DFT results

compound & space group & case & theory & result \\
\hline
LaYO₂I₂ & Imma & - & SevenNet-0+D3(BJ) (machine-learned potential) & formation energy -3.00 eV/atom \\
CaHCl(112̄0) slab & P6₃/mmc & 3.8 Å film & PET-MAD-S 1.6 (machine-learned potential) & surface energy σ 0.46 J/m^2 \\